formula; space group; functional; result
PbHf2C MAX phase; -; DFT (r2SCAN); maximum ρλ over the transport axes 38.9 ×10⁻¹⁶ Ω m²
Fe3Y; No. 166; DFT (r2SCAN); "maximum ρλ over the transport axes 29.8 ×10⁻¹⁶ Ω m²; charge-current spin polarization Pj 67 %"